First-principles data

| formula | symmetry | case | method | remark | result |
|---|---|---|---|---|---|
| hexafluorobutadiene adsorbed on Ge(100)-(2×1), with one OH and one H on each dimer, and every OH on the same side of the row | - | non-dissociative adsorption, θ = 0.78 nm⁻² | rev-vdW-DF2//r²SCAN+rVV10 | not checked against measurements; at best metastable, as a reacted form is lower in r2SCAN+rVV10 | adsorption energy (negative if bound) -0.36 eV |
| Al on Ga's site near the interface of pseudomorphic Al0.25Ga0.75N on GaN(0001) | - | 3.6 Å into the GaN from interface 1, the Ga face, (0001), of GaN against Al0.25Ga0.75N, at a site bonded to 4 N | HISS | one site in one model; shallow levels aren't counted | stable charge across the gap of GaN 0.00 e |
| clean (100) surface of TiN | - | surface Ti atom (bonded to 5 N, and to F of the adsorbate; 0.1 Å below the adsorbate-free surface's top heavy atom; one of 2 alike) beside intact adsorbed SiF2, surface coverage 0.86 nm⁻² | RPBE ΔSCF on r²SCAN+rVV10 geometries | its lab check passed, but had no case like this; its calibration, in a metal, may not carry over | core-level Ti 2p3/2 binding energy (from the Fermi level, calibrated to one measured line) 454.88 eV |
| bare rutile SnO2(110) | - | etch step CH2F2(g) → CH2F (on 1 O and 1 Sn) + F (on 1 Sn) (CH2F2 breaking its C-F bond), 1.29 nm² cell | transition-state theory on HSE06-D3(BJ)//r²SCAN+rVV10 | not checked against measurements; sensitive to the slab's thickness | log10 of the rate of crossing the barrier in s⁻¹ (from the gas at 1 Torr, per free site, 250 °C) -3.9; log10 of the rate of crossing the barrier in s⁻¹ (from the gas at 1 Torr, per free site, 600 °C) -1.7; log10 of the rate constant of crossing the barrier in s⁻¹ (from the adsorbed state, 25 °C) -8.2; log10 of the rate constant of crossing the barrier in s⁻¹ (from the adsorbed state, 250 °C) 0.6; log10 of the rate constant of crossing the barrier in s⁻¹ (from the adsorbed state, 600 °C) 5.3 |
| HfC | Fm-3m | F migration by the interstitial mechanism, at rest F takes a site of C and pushes that atom out, under 1 bar of F2, as if the solution stayed dilute and no compound formed | r²SCAN + harmonic transition-state theory | not checked against measurements; reaching this path from the most stable site may cost more | log10 of the permeability in atoms/(m s) (100 °C) -21.4; log10 of the permeability in atoms/(m s) (400 °C) -3.7; log10 of the permeability in atoms/(m s) (800 °C) 4.5 |
| Si(001) 2x1 (rest of the surface covered with H) | - | reaction Sb(CH3)3(g) → Sb(CH3)2* + CH3* (dissociative adsorption) at the two atoms of one dimer (bare Si and bare Si), A_cell = 2.36 nm² | transition-state theory on HSE06-D3(BJ)//r²SCAN+rVV10 with a ωB97M-V cluster correction | r2SCAN+rVV10 missed its lab check on barriers | log10 of the rate of crossing the barrier in s⁻¹ (from the gas at 1 Torr, per free site, 600 °C) 1.6; log10 of the rate of crossing the barrier in s⁻¹ (from the gas at 1 Torr, per free site, 800 °C) 1.6; log10 of the rate of crossing the barrier in s⁻¹ (from the gas at 1 Torr, per free site, 1000 °C) 1.7; log10 of the rate constant of crossing the barrier in s⁻¹ (from the adsorbed state, 400 °C) 1.6; log10 of the rate constant of crossing the barrier in s⁻¹ (from the adsorbed state, 600 °C) 4.1; log10 of the rate constant of crossing the barrier in s⁻¹ (from the adsorbed state, 800 °C) 5.6 |
| clean (10-10) surface of GaN | - | surface Ga atom (bonded to 3 N, and to O of the adsorbate; 0.1 Å above the adsorbate-free surface's top heavy atom) beside reacted H2O (split into OH (on Ga) and H (on N)), surface coverage 1.01 nm⁻² | r²SCAN on r²SCAN+rVV10 geometries | other products may be lower | Bader charge of Ga (ground state) 1.71 e; Bader charge of Ga (with the core hole, counting its charge) 2.06 e |
| clean Rh(111) | - | surface Rh atom (bonded to 9 Rh, and to Cl and Ga of the adsorbate; 0.1 Å above the adsorbate-free surface's top heavy atom) beside reacted GaCl3 (split into ClGa (on Rh) and 2 × Cl (on Rh)), surface coverage 1.01 nm⁻² | r²SCAN+rVV10 | other products may be lower | shortest bond length Rh-Rh 2.68 Å; longest bond length Rh-Rh 2.75 Å; bond length Rh-Cl (to the adsorbate) 2.42 Å; bond length Rh-Ga (to the adsorbate) 2.58 Å |